First-principles data

At the r2SCAN meta-GGA level, MoW3 (Cmmm) shows an elastic constant (C44) of 174 GPa, an elastic constant (C55) of 140 GPa and an elastic constant (C66) of 141 GPa.
At the r²SCAN+rVV10 level, PuNp2K3S6 (C2/m) shows an electron density of states mass of 6.3 m_e, an effective density of conduction states at 300 K of 3.9e+20 per cm³, a distance to the next conduction band of its spin of 0.00 eV, a distance to the conduction bottom of the other spin of 0.64 eV, a hole mass of 2.2 m_e and a hole density of states mass of 3.4 m_e.